Simulation summary

HSEsol predicts that Cs2SbBrCl5 (P4/mmm, no. 123) has a magnetic moment of 0.00 μB/atom.